The recoil ejection of InF from the surface of amorphous InGaZnO4 loaded with 3.4 nm⁻² HF, starting from the bare surface (kick along the outward normal to the group InF as a whole, which has 4 In-O bonds to the surface and whose In lies 1.92 Å below the highest atom, 1.16 nm² cell at 0 K) was studied in r2SCAN molecular dynamics (remark: not checked against measurements; a learned potential made the glass), where its kinetic energy left in the outward centre-of-mass motion of InF(OH) once free of the surface, estimated for a recoil of 13.99 eV equals 0.96 eV and its kinetic energy left in the outward centre-of-mass motion of InF(OH) once free of the surface, estimated for a recoil of 14.49 eV equals 2.03 eV.